HSE run on tetragonal NbV3O10(102) surface (space group P-4m2), top layer O, then O (out of VO3), a half-occupied layer of O, NbO2 (out of NbO3), V (out of VO) and O, from the bulk band edges finished: ionization potential (IP) = 9.17 eV
r2SCAN+rVV10 run on Cu2BeSiTe4 (space group I-42m), (001) surface, ending in half a plane of Cu over 2 Te, from the bulk band edges finished: ionization potential (IP) = 4.27 eV
r²SCAN run on monoclinic Bi3InMo2O12(100) surface (space group C2/c), top layer O, then O and Mo, from the bulk band edges finished: ionization potential (IP) = 7.15 eV
HSE run on CuPt-ordered GaAs0.5P0.5(11-20) surface, top layer Ga2AsP, then Ga2AsP, from the bulk band edges finished: ionization potential (IP) = 5.40 eV
r2SCAN+U run on rhombohedral CrMoF6(11-20) surface (space group R-3), top layer F, then F and F, from the bulk band edges finished: ionization potential (IP) = 7.37 eV
HSE run on MnGeS4 (space group C2/m), (100) surface, ending in 2 S over MnGe, from the bulk band edges finished: ionization potential (IP) = 6.59 eV
r²SCAN run on ScGaO3 (space group C2/c), (110) surface, ending in O over Sc, from the bulk band edges finished: ionization potential (IP) = 7.04 eV
r2SCAN+rVV10 run on monoclinic Cu2CdSnTe3S(010) surface (space group Cm), top layer CdSnTeS, then Cu, from the bulk band edges finished: ionization potential (IP) = 5.00 eV
r2SCAN+rVV10 run on monoclinic Sb3AsTe6(10-1) surface (space group P21/m), top layer Te, then Sb, from the bulk band edges finished: ionization potential (IP) = 4.83 eV
HSE run on orthorhombic EuDyCuS3(100) surface (space group Pnma), top layer S, then Dy and S, from the bulk band edges (remark: 4f levels left out) finished: ionization potential (IP) = 5.33 eV
r2SCAN+U run on MgCo2(PO4)2 (space group P21/c), (010) surface, ending in CoO (out of CoO2) over PO, O (out of CoO2) and O, from the bulk band edges finished: ionization potential (IP) = 4.86 eV
HSE run on KH2PO4 (space group Fdd2), (110) surface, ending in H over HO2, from the bulk band edges finished: ionization potential (IP) = 7.96 eV
r²SCAN run on orthorhombic K2PO3F(101) surface (space group Pnma), top layer 2 O, then K, from the bulk band edges finished: ionization potential (IP) = 5.89 eV
HSE run on brownmillerite Sr2In2O5 (space group Ima2), (010) surface, ending in half a plane of O over O, from the bulk band edges finished: ionization potential (IP) = 6.21 eV
HSE run on zircon-type HoVO4(110) surface, top layer 2 O, then HoV, from the bulk band edges (remark: 4f levels left out) finished: ionization potential (IP) = 8.97 eV
HSE run on rhombohedral K4Ru(NO2)6(0001) surface (space group R-3), top layer K, then 3 O, from the bulk band edges finished: ionization potential (IP) = 5.15 eV
r²SCAN run on tetragonal KReO4(101) surface (space group I41/a), top layer O, then O, Re and O, from the bulk band edges finished: ionization potential (IP) = 9.17 eV
HSE run on monoclinic CuBSeS(20-1) surface (space group Cc), top layer CuS, then B, from the bulk band edges finished: ionization potential (IP) = 5.53 eV
HSE run on cubic NbFeSb(100) surface (space group F-43m), top layer a half-occupied layer of Fe, then NbSb, from the bulk band edges finished: ionization potential (IP) = 4.05 eV
r²SCAN run on hexagonal Ba(ClO4)2·3H2O(11-22) surface (space group P63/m), top layer O, then a half-occupied layer of H and 2 O, from the bulk band edges finished: ionization potential (IP) = 8.17 eV
HSE run on monoclinic Cs3NaPt2(CN)8·3H2O(11-1) surface (space group C2/c), top layer N, then N and C, from the bulk band edges finished: ionization potential (IP) = 6.28 eV
r2SCAN+U run on triclinic Nd2Co(SO4)2(TeO3)2(001) surface (space group P-1), top layer a half-occupied layer of Co, then O, from the bulk band edges (remark: 4f levels left out) finished: ionization potential (IP) = 6.05 eV
r²SCAN run on trigonal ordered Mg0.2Zn0.8S(11-20) surface (space group P3m1), top layer MgZn4S5, then MgZn4S5, from the bulk band edges finished: ionization potential (IP) = 6.24 eV
r²SCAN run on monoclinic PdSeO4(110) surface (space group C2/c), top layer a half-occupied layer of Pd, then 2 O, from the bulk band edges finished: ionization potential (IP) = 7.03 eV